According to DD-r2SCAN, a phosphorus atom occupying an oxygen lattice site (P_O) in α-quartz SiO2 (total magnetic moment 1 μB for q = +4 and 0 μB for q = +3, metastable configuration at q = +4) (remark: it has rearranged away from the named sites; one charge is never the lowest (negative U); an unsure charge correction; one vibration describes it poorly; such barriers missed their lab check, and real ones can be far lower) has a classical capture barrier from the configuration-coordinate curves (hole capture at charge +3) of 0.01 eV and a Marcus capture barrier (hole capture at charge +3) of 0.01 eV. According to r²SCAN, rhodium at an interstitial site (Rh_i) in β-Si3N4 (total spin moment of 1 μB in the 0 charge state and 0 μB in the -1 charge state) (remark: the carrier changes its orbital on the way; from an extrapolated curve; such barriers missed their lab check, and real ones can be far lower) has a classical capture barrier from the configuration-coordinate curves (hole capture at charge -1) of 1.06 eV. At the r²SCAN level, an osmium atom occupying an aluminum lattice site (Os_Al) in alpha-Al2O3 [R-3c] (total spin moment of 1 μB in the 0 charge state and 0 μB in the -1 charge state) (remark: from an extrapolated curve; such barriers missed their lab check, and real ones can be far lower) shows a classical capture barrier from the configuration-coordinate curves (hole capture at charge -1) of 2.08 eV. According to HISS, a palladium atom occupying a gallium lattice site (Pd_Ga) in wurtzite GaN (total spin moment of 3 μB in the 0 charge state and 2 μB in the -1 charge state) (remark: from an extrapolated curve; such barriers missed their lab check, and real ones can be far lower) has a classical capture barrier from the configuration-coordinate curves (electron capture at charge 0) of 0.84 eV. At the DD-r2SCAN level, interstitial N in 4H-SiC [P63mc] (net spin 1 μB at charge 0 and 0 μB at charge -1, in a metastable form at charge -1) (remark: such barriers missed their lab check, and real ones can be far lower) shows a classical capture barrier from the configuration-coordinate curves (electron capture at charge 0) of 0.04 eV, a Marcus capture barrier (electron capture at charge 0) of 0.00 eV and a Marcus capture barrier (hole capture at charge -1) of 0.76 eV. At the r²SCAN level, a ruthenium atom occupying an aluminum lattice site (Ru_Al) in 2H-AlN (total spin moment of 2 μB in the -1 charge state and 3 μB in the -2 charge state) (remark: the spin is unsure; a lower electronic state was found; the carrier changes its orbital on the way; such barriers missed their lab check, and real ones can be far lower) shows a classical capture barrier from the configuration-coordinate curves (electron capture at charge -1) of 0.01 eV, a Marcus capture barrier (electron capture at charge -1) of 0.01 eV and a Marcus capture barrier (hole capture at charge -2) of 1.84 eV. At the HISS level, a lanthanum vacancy (V_La) in A-type La2O3 (total magnetic moment 0 μB for q = -1 and 1 μB for q = -2, metastable configuration at q = -2) (remark: a lower electronic state was found; one charge is never the lowest (negative U); the carrier changes its orbital on the way; one vibration describes it poorly; from an extrapolated curve; such barriers missed their lab check, and real ones can be far lower) shows a classical capture barrier from the configuration-coordinate curves (electron capture at charge -1) of 0.07 eV. At the HSE level, Mn on Ga's site in InGaZnO4 [P2/m] (with its cations ordered, net spin 4 μB at charge 0 and 5 μB at charge -1) (remark: such barriers missed their lab check, and real ones can be far lower) shows a classical capture barrier from the configuration-coordinate curves (electron capture at charge 0) of 0.30 eV. At the HISS level, interstitial H in zinc-blende InP [F-43m] (net spin 1 μB at charge 0 and 0 μB at charge -1, in a metastable form at charge 0) (remark: one charge is never the lowest (negative U); such barriers missed their lab check, and real ones can be far lower) shows a classical capture barrier from the configuration-coordinate curves (electron capture at charge 0) of 0.20 eV, a Marcus capture barrier (electron capture at charge 0) of 0.10 eV and a Marcus capture barrier (hole capture at charge -1) of 0.02 eV. At the r²SCAN level, Nb on Si's site in zinc-blende SiGe [F-43m] (an ordered alloy, net spin 1 μB at charge 0 and 2 μB at charge -1) (remark: such barriers missed their lab check, and real ones can be far lower) shows a classical capture barrier from the configuration-coordinate curves (electron capture at charge 0) of 2.03 eV, a Marcus capture barrier (electron capture at charge 0) of 2.14 eV, a classical capture barrier from the configuration-coordinate curves (hole capture at charge -1) of 0.47 eV and a Marcus capture barrier (hole capture at charge -1) of 0.41 eV. According to HISS, iridium at an interstitial site (Ir_i) in monoclinic HfO2 (total spin moment of 1 μB in the +2 charge state and 0 μB in the +1 charge state) (remark: such barriers missed their lab check, and real ones can be far lower) has a classical capture barrier from the configuration-coordinate curves (electron capture at charge +2) of 1.41 eV and a Marcus capture barrier (electron capture at charge +2) of 1.63 eV. According to DD-r2SCAN, a magnesium atom occupying a gallium lattice site (Mg_Ga) in monoclinic Ga2O3 (gallium site having 6 oxygen neighbours, mean distance 2.00 Å, excess of spin-up over spin-down worth 2 μB at charge +1 and 1 μB at charge 0, charge 0 relaxed to a metastable form) (remark: the carrier changes its orbital on the way; from an extrapolated curve; such barriers missed their lab check, and real ones can be far lower) has a classical capture barrier from the configuration-coordinate curves (electron capture at charge +1) of 1.46 eV and a Marcus capture barrier (electron capture at charge +1) of 1.90 eV. At the HSE level, a tellurium atom occupying an oxygen lattice site (Te_O) in monoclinic ZrO2 (O site with 4 Zr ligands, mean bond length 2.21 Å, net spin moment 0 μB when the charge is +6 and 1 μB when it is +5) (remark: it has rearranged away from the named sites; one charge is never the lowest (negative U); an unsure charge correction; one vibration describes it poorly; the host also self-traps holes; such barriers missed their lab check, and real ones can be far lower) shows a classical capture barrier from the configuration-coordinate curves (hole capture at charge +5) of 0.02 eV and a Marcus capture barrier (hole capture at charge +5) of 0.02 eV. At the HSE level, a carbon–sulfur defect pair (C_i–S_Si) in diamond cubic Si (total spin moment of 1 μB in the +1 charge state and 0 μB in the 0 charge state) (remark: the same atoms are lower as another defect; from an extrapolated curve; such barriers missed their lab check, and real ones can be far lower) shows a classical capture barrier from the configuration-coordinate curves (hole capture at charge 0) of 0.01 eV. At the r²SCAN level, a vacancy of Ge next to interstitial H in diamond-cubic Ge [Fd-3m] (net spin 1 μB at charge -2 and 0 μB at charge -3) (remark: less sure for a partly filled level; one charge would lose its carrier to a band; depends on the cell's size; such barriers missed their lab check, and real ones can be far lower) shows a classical capture barrier from the configuration-coordinate curves (electron capture at charge -2) of 0.05 eV and a Marcus capture barrier (electron capture at charge -2) of 0.05 eV. At the r²SCAN level, a platinum atom occupying a hafnium lattice site (Pt_Hf) in HfZrO4 [Pc] (total spin moment of 1 μB in the -3 charge state and 0 μB in the -4 charge state) (remark: it has rearranged away from the named sites; one charge is never the lowest (negative U); one vibration describes it poorly; the host also self-traps holes; such barriers missed their lab check, and real ones can be far lower) shows a classical capture barrier from the configuration-coordinate curves (hole capture at charge -4) of 1.31 eV and a Marcus capture barrier (hole capture at charge -4) of 0.41 eV. At the HISS level, a vacancy of Zn in wurtzite ZnO [P63mc] (net spin 3 μB at charge +1 and 2 μB at charge 0) (remark: from an extrapolated curve; such barriers missed their lab check, and real ones can be far lower) shows a classical capture barrier from the configuration-coordinate curves (electron capture at charge +1) of 0.46 eV.